Task: estimate the r2SCAN+rVV10 result for the BeTe (110) [F-43m]/GaS (0001) [P63/mmc] interface.
Answer: ideal work of separation 0.177 J/m2, shortest film–substrate distance 3.69 angstrom and potential step due to the interface dipole -0.0296 eV

Task: estimate the r2SCAN+rVV10 result for R3m KNO3(11-20) on P42/mnm MgF2(110).
Answer: ideal work of separation 0.851 J/m2, shortest film–substrate distance 2.13 angstrom and potential step due to the interface dipole -1.80 eV

Q: What does r2SCAN+rVV10 give for the Ta2C (01−11) (anti-CdI2 structure)/Li (110) interface?
A: The ideal work of separation is 2.13 J/m2, the min(W_sep, 2γ_metal) is 1.10 J/m2, the Young–Dupré contact angle is 0 deg and the interface distance d_int is 2.15 angstrom.

Task: estimate the r2SCAN+rVV10 result for the Au (110) [Fm-3m]/RbYS2 (10-14) [R-3m] interface (remark: this method failed a lab check: work of separation).
Answer: ideal work of separation 1.15 J/m2

Q: What does r2SCAN+rVV10 give for the Ba3P14 (010) [P21/c]/SnO2 (100) [P42/mnm] interface, lattice match 2?
A: The ideal work of separation is 0.740 J/m2, the shortest film–substrate distance is 2.61 angstrom and the potential step due to the interface dipole is -0.972 eV.

Q: What does r2SCAN+rVV10 give for the AgGaTe2 (110) [I-42d]/AlNbO4 (20-1) [C2/m] interface?
A: The ideal work of separation is 0.356 J/m2, the shortest film–substrate distance is 1.95 angstrom and the potential step due to the interface dipole is 0.682 eV.

Q: What does r2SCAN+rVV10 give for the TaIr3 (100) [Pm-3m]/LaSe (100) [Fm-3m] interface?
A: The ideal work of separation is 2.82 J/m2, the shortest film–substrate distance is 2.56 angstrom and the work function of TaIr3 minus that of LaSe is 2.67 eV.

Q: What does r2SCAN+rVV10 give for the Au (111) [Fm-3m]/ZrO2 (100) [P42/nmc] interface, lattice match 4 (remark: this method failed a lab check: work of separation)?
A: The ideal work of separation is 0.962 J/m2.

Q: What does r2SCAN+rVV10 give for C2/m As2Te3(201) on P-4m2 InGaSb2(001) [zincblende (100)]?
A: The ideal work of separation is 0.417 J/m2, the shortest film–substrate distance is 2.71 angstrom and the potential step due to the interface dipole is 0.210 eV.

Task: estimate the r2SCAN+rVV10 result for the ThGe (100) [Fm-3m]/ThSe (100) [Fm-3m] interface.
Answer: ideal work of separation 2.04 J/m2, shortest film–substrate distance 3.01 angstrom and work function of ThGe minus that of ThSe 1.07 eV

Task: estimate the r2SCAN+rVV10 result for the TbAs (100) [Fm-3m]/Na2O (110) [Fm-3m] interface (remark: this method failed a lab check: work of separation).
Answer: ideal work of separation 1.09 J/m2

Task: estimate the r2SCAN+rVV10 result for P4/mmm CoPt(101) on F-43m BAs(110) (remark: this method failed a lab check: work of separation).
Answer: ideal work of separation 2.62 J/m2